DFT results

crystal, space group, case, functional, remark, result
Si3Ge (space group P-4m2) in which V replaces 2.08% of the Si atoms (7.5×10²⁰ cm⁻³), -, "ordered alloy, charge-neutral dopants repeated periodically, Si_2Ge_2-coordinated site, cell at the pristine-host r2SCAN lattice, site symmetry mm2 (C2v), spin-orbit omitted", DFT (r2SCAN), "not checked against measurements; another form is close in energy, and other methods may prefer it; other states lie between the host-like edges", calculated change in the band gap on doping (between the host-like band edges) 0.253 eV
amorphous Ga2O3, -, "Ga atom (bonded to 5 O; 3.57 Å from the defect) at an O vacancy with one H 3.0 Å away (charge -1; as H on metal; the missing O was bonded to 3 Ga; the metals nearest to the vacant site are Ga at 1.5 Å, Ga at 1.8 Å, Ga at 2.3 Å, Ga at 3.2 Å and Ga at 3.5 Å)", LAK on r2SCAN geometries, such values missed their lab check; a learned potential made the glass; metals trap two of the electrons, quadrupole coupling C_Q of ⁷¹Ga -10.6 MHz
silicon carbide, "F-43m, #216", "P_Si at the C core of the 90° Shockley partial dislocation, Burgers vector 1/6⟨112⟩, line along ⟨110⟩, glide plane (111), core structure: glide set, with the double-period reconstruction, one defect per 12.3 Å of line", DFT (r2SCAN), this method missed its lab check in Si, "binding energy to the dislocation (positive if they attract, charge +1) 0.29 eV"
zincite (zinc oxide), -, "substitutional nitrogen impurity at the oxygen site next to a substitutional silver impurity at the zinc site, charge -1, spin 1/2, about C3v symmetry, nucleus: O with 3 Zn at 1.92 to 1.93 Å and 1 Ag at 2.25 Å, 3.59 Å from the atom with the most spin, mean of 3 alike", hybrid DFT (HSE06), -, principal ¹⁷O hyperfine value (smallest in size) -3.14 MHz; principal ¹⁷O hyperfine value (middle in size) -3.20 MHz; principal ¹⁷O hyperfine value (largest in size) -18.5 MHz; core-polarization part of the isotropic ¹⁷O hyperfine coupling 4.06 MHz
adsorbed Al(iPr-amd)(CH3) on Ni2Al3(10-11) with Al termination, -, "iPr-amd: N,N'-diisopropylacetamidinate", r2SCAN+rVV10//rev-vdW-DF2, the same calculation in rev-vdW-DF2 missed its lab check, "formation energy (against Al(s), CH4(g), NH3(g) and H2(g)) 5.10 eV"
CH3O adsorbed on the (111) face of iridium already covered with 1.9 cyclopentadienyl ligands per square nanometer, -, slab cell with a surface area of 1.61 nm², rev-vdW-DF2, the layer has a lower arrangement that the search missed, net Bader charge on the adsorbate -0.48 e; work function change on adsorption 0.01 eV; highest harmonic wavenumber of the adsorbate 2908 cm-1
amorphous SiO2 with one OH group to six Si (modelled as Si36O75H6), -, "reaction Si-OH + CH3OH → Si-OCH3 + H2O of one molecule with one Si-OH bond, at one 1.61 Å bond picked as typical, with the attacked Si bonded to 4 O, and the leaving O to 1 H and 1 Si at an angle of 123° to the bond", PBE0-D3(BJ) on r2SCAN+rVV10 geometries, "barely checked against measurements; the glass is a bond-switching model; other bonds change too; probably about 0.2 eV too low, to judge by coupled cluster on molecules; includes the molecule's move from another atom, where it may react more easily", activation barrier (from the molecule's lowest state beside the bond) 1.77 eV
ordered Mg0.75Cd0.25Te, "P-43m, #215", "substitutional nickel impurity at the cadmium site, ordered phase of the alloy", r2SCAN+rVV10, -, "distance from the Ni atom to its nearest neighbour, Te (charge 0) 2.60 Å; displacement of the Ni atom from the lattice site (charge 0) 0.13 Å; distance from the Ni atom to its nearest neighbour, Te (charge -1) 2.59 Å; displacement of the Ni atom from the lattice site (charge -1) 0.05 Å"
alpha-quartz silica, -, "substitutional magnesium impurity at the silicon site next to a substitutional carbon impurity at the oxygen site, lowest formation energy configuration for each q", hybrid DFT (HSE06), depends on the cell's size; the supercell may bias an open shell's anisotropy; not checked against measurements, "lowest principal value of the elastic dipole (positive if it expands the crystal) (charge +1, Fermi level at the valence band top) -24.5 eV; middle principal value of the elastic dipole (positive if it expands the crystal) (charge +1, Fermi level at the valence band top) -15.0 eV; highest principal value of the elastic dipole (positive if it expands the crystal) (charge +1, Fermi level at the valence band top) 13.0 eV"
Si0.5Ge0.5(100)-(2 × 1) with singly H-capped dimer atoms and 3.3 × 10¹⁴ cm⁻² of added O, -, "recoil ejection of O from the surface, individual trajectory of oxygen recoiling perpendicularly outward from 1.36 Å below the slab's highest atom, initial kinetic energy 12.35 eV, 2 O–Si bonds to the surface, 0 K, 1.22 nm² cell", r2SCAN molecular dynamics, -, magnetic moment within the O's atomic spheres (at 58.73 fs) 1.31 μB; magnetic moment within the O's atomic spheres (at 80.17 fs) 1.42 μB
Zr_Si defect 3.3 Å beneath the Ni/Si-terminated (010) surface of NiSi, -, axes chosen so that b < a < c, rev-vdW-DF2, "metastable, as a structure with a displaced host atom lies lower", height of Zr above the clean surface's top atoms -3.05 Å; displacement of Zr from the lattice site 0.47 Å; distance from Zr to the nearest Ni 2.51 Å; distance from Zr to the nearest Si 2.76 Å; Bader charge of Zr 1.47 e; largest displacement of a host atom 0.78 Å
intergranular diffusion of O along the Σ5 (310)[001] symmetrical tilt boundary in fcc Ag, -, -, DFT (r2SCAN), this method missed its lab check, energy of the substitutional O above the most stable state of O there 0.43 eV; energy of the interstitial O above the most stable state of O there 0.00 eV
wurtzite aluminum nitride, -, "substitutional tungsten impurity at the aluminum site, charge 0, spin 3/2, about Cs symmetry, nucleus: W with 4 N at 2.00 to 2.18 Å, part of the defect and with the most spin", DD-PBE0 on HSE06 geometries, "transition-metal guests' couplings missed their lab check; the ground state is unsure; the orbital term is left out, and may be large; the isotropic part lacks core polarization", axial ¹⁸³W hyperfine coupling b (A∥ = a + 2b) 18.2 MHz
one adsorbed Pd atom on the bare (110) surface of RuAl, -, -, RPBE, the same calculation in r2SCAN+rVV10 missed its lab check on metal adatoms, adsorption energy from the free atom (negative if bound) -3.261 eV
β-silicon nitride, "P63/m, #176", "substitutional carbon impurity at the silicon site next to a substitutional aluminum impurity at the silicon site, spin state with total moment 2 μB for defect charge +1 and 1 μB for defect charge 0", hybrid DFT (HSE06), the same atoms are lower as another defect; such values missed their lab check, "effective phonon energy (charge +1, along the +1/0 configuration coordinate) 47 meV; relaxation energy (charge 0, from the geometry of charge +1) 0.93 eV; Huang Rhys factor (charge 0, from the geometry of charge +1) 16; effective phonon energy (charge 0, along the +1/0 configuration coordinate) 49 meV; emission width at 0 K (electron capture at charge +1) 0.61 eV"
Mg diffusion along the coincidence interface of Cu(111) with bcc Ta(110), -, "14:10 surface unit cells, twist angle 10.2°, in-plane strain in Ta of 3.1% and -2.7%", DFT (PBEsol), the same calculation in r2SCAN missed its lab check; an idealized interface, migration barrier of the pair of substitutional Mg and a vacancy on Cu sites (along [-101]) 1.31 eV; migration barrier of the pair of substitutional Mg and a vacancy on Cu sites (along [1-21]) 1.31 eV